GaAl3N4 (space group R3m), -2% biaxial strain in the (0001) plane by DFT (r2SCAN) -> lattice parameter a 3.050 Å, cell parameter along the c axis 30.73 Å, density ρ 4.158 g/cc, mean nearest-neighbour distance 1.878 Å, shortest center-to-vertex distance in the Ga coordination polyhedron 1.905 Å, maximum first-shell Ga–neighbour separation r_max 1.952 Å
Hg2 Mg1 Se3 (space group Cmc2_1, no. 36) by PET-OMAD-S (machine-learned potential) -> bulk modulus B0 48 GPa
SrTe (space group P63/mmc), at 1.5 GPa by DFT (r2SCAN) -> atomic volume 36.7 Å³/atom
Ba2Te3S (space group P1) by DFT-PBEsol -> atomic volume 36.6 Å³/atom